orthorhombic LuYKF7 [Amm2, #38] by r²SCAN => average electronic part of the relative permittivity 2.089, orientationally averaged refractive index in the long-wavelength limit 1.445
Ag2SnF6 [P-31m] by GGA-PBEsol (remark: doubtful) => average electronic part of the relative permittivity 3.073, orientationally averaged refractive index in the long-wavelength limit 1.753
MgZn3Se4 [P-43m] by GGA-PBEsol => average electronic part of the relative permittivity 6.649, orientationally averaged refractive index in the long-wavelength limit 2.579, birefringence (ne − no) 0.000
tetragonal TiCu4Te4 [I-42m, #121], external pressure of 8 GPa by GGA-PBEsol (remark: doubtful) => average electronic part of the relative permittivity 14.96, orientationally averaged refractive index in the long-wavelength limit 3.868
trigonal CoSrO6Br [P312, #149], uniaxial [0001] strain of -0.5% by GGA-PBEsol (remark: doubtful) => average electronic part of the relative permittivity 7.984, orientationally averaged refractive index in the long-wavelength limit 2.826
tetragonal SrLiP [P4/nmm, #129] by GGA-PBEsol (remark: doubtful) => average electronic part of the relative permittivity 9.465, lattice thermal conductivity (κxx + κyy + κzz)/3 at 300 K 4.063 W m-1 K-1, κ_lat ⊥ c at 300 K 4.407 W m-1 K-1, c-axis lattice thermal conductivity at 300 K 3.377 W m-1 K-1, orientation-averaged phonon thermal conductivity at 300 K for isotopically pure material 4.136 W m-1 K-1, orientationally averaged refractive index in the long-wavelength limit 3.077
rhombohedral SnLa2SrO6 [R3, #146], external pressure of 4 GPa by LDA => average electronic part of the relative permittivity 4.383, orientationally averaged refractive index in the long-wavelength limit 2.094, birefringence (ne − no) -0.077
monoclinic MgCd2STe2 [Cm, #8] by GGA-PBEsol (remark: doubtful) => average electronic part of the relative permittivity 6.984, lattice thermal conductivity (κxx + κyy + κzz)/3 at 300 K 4.333 W m-1 K-1, orientation-averaged phonon thermal conductivity at 300 K for isotopically pure material 4.419 W m-1 K-1, orientationally averaged refractive index in the long-wavelength limit 2.643
LiAuMoO4 [I-4] by PBEsol+U => average electronic part of the relative permittivity 4.446, orientationally averaged refractive index in the long-wavelength limit 2.109, birefringence (ne − no) 0.205
tetragonal Cs4Sr4P2BiAs [I4mm, #107] by GGA-PBEsol (remark: doubtful) => average electronic part of the relative permittivity 6.459, orientationally averaged refractive index in the long-wavelength limit 2.541
Na4H2O2BrCl [Pm] by r2SCAN+D3(BJ) => average electronic part of the relative permittivity 2.482, orientationally averaged refractive index in the long-wavelength limit 1.575
Ba3SSe2 [Immm] by GGA-PBEsol => average electronic part of the relative permittivity 5.335, orientationally averaged refractive index in the long-wavelength limit 2.310
monoclinic Sn3Ca2O8 [C2/m, #12] by r2SCAN+D3(BJ) => average electronic part of the relative permittivity 3.442, orientationally averaged refractive index in the long-wavelength limit 1.855
AlIn2GaO4F4 [Cm] by GGA-PBEsol => average electronic part of the relative permittivity 3.179, orientationally averaged refractive index in the long-wavelength limit 1.783
MgCd2Zn3Se6 [P3m1], on the lattice of MgCd2Zn3S6 by r2SCAN+D3(BJ)-ATM => average electronic part of the relative permittivity 6.030, orientationally averaged refractive index in the long-wavelength limit 2.455
trigonal barium zincate [P3121, #152], uniaxial [0001] strain of -3.6% by EV93 => average electronic part of the relative permittivity 3.974, orientationally averaged refractive index in the long-wavelength limit 1.994, birefringence (ne − no) 0.000
monoclinic ZnNaCsO2 [C2/c, #15] by r2SCAN+D3(BJ)-ATM => average electronic part of the relative permittivity 3.496, orientationally averaged refractive index in the long-wavelength limit 1.870
RbKBaSrI6 [R3] by r²SCAN => average electronic part of the relative permittivity 2.885, orientationally averaged refractive index in the long-wavelength limit 1.698, birefringence (ne − no) -0.004
monoclinic Sn2BaTl2Te4 [C2/m, #12], uniaxial [010] strain of +1.5% by GGA-PBEsol (remark: doubtful) => average electronic part of the relative permittivity 17.89, orientationally averaged refractive index in the long-wavelength limit 4.230
tetragonal GaAlAgKS4 [I-4, #82] by GGA-PBEsol => average electronic part of the relative permittivity 5.439, orientationally averaged refractive index in the long-wavelength limit 2.332
CsRb2Au3Br6 [C2/m] by GGA-PBEsol => average electronic part of the relative permittivity 2.443, orientationally averaged refractive index in the long-wavelength limit 1.563
Ga2BP3 [Cmc21], +1.5% uniaxial strain along [010] by GGA-PBEsol (remark: doubtful) => average electronic part of the relative permittivity 11.03, orientationally averaged refractive index in the long-wavelength limit 3.321
MgCdTeS [Pm] by r²SCAN => average electronic part of the relative permittivity 5.340, orientationally averaged refractive index in the long-wavelength limit 2.311
monoclinic ordered AgBS0.5Se1.5 [C2, #5] by r2SCAN+D3(BJ)-ATM => average electronic part of the relative permittivity 7.920, orientationally averaged refractive index in the long-wavelength limit 2.814
orthorhombic ordered Cs0.5Rb0.5Mg0.25Cd0.75P [Fmm2, #42] by r²SCAN (remark: doubtful) => average electronic part of the relative permittivity 6.938, orientationally averaged refractive index in the long-wavelength limit 2.634
K2Na2SnO4 [C2/m] by GGA-PBEsol (remark: doubtful) => average electronic part of the relative permittivity 3.495, orientationally averaged refractive index in the long-wavelength limit 1.869
Sr2CaMgO4 [I-4m2] by LDA => average electronic part of the relative permittivity 3.839, orientationally averaged refractive index in the long-wavelength limit 1.959, birefringence (ne − no) -0.023
monoclinic zinc cyanamide [C2/m, #12] by r²SCAN => average electronic part of the relative permittivity 4.488, orientationally averaged refractive index in the long-wavelength limit 2.119
hexagonal silica [P6322, #182] by r2SCAN+D4 (remark: doubtful: the cells may differ in a second way, such as a distortion that only some of them made, so their differences needn't come from the stated change) => average electronic part of the relative permittivity 2.098 [experimental value: SiO2 (amorphous): electronic permittivity = 2.098 (extrapolated from visible refractive index, refractive index dispersion)]
cubic RhRbCs2Cl6 [Fm-3m, #225], strained +4.5% in shear between [110] and [001] by r²SCAN => average electronic part of the relative permittivity 2.917, orientationally averaged refractive index in the long-wavelength limit 1.708
InGaAl4P2Sb4 [Cm] by GGA-PBEsol (remark: doubtful) => average electronic part of the relative permittivity 12.39, orientationally averaged refractive index in the long-wavelength limit 3.521
monoclinic Al3Ag2CuS6 [C2, #5] by GGA-PBEsol (remark: doubtful) => average electronic part of the relative permittivity 6.452, orientationally averaged refractive index in the long-wavelength limit 2.540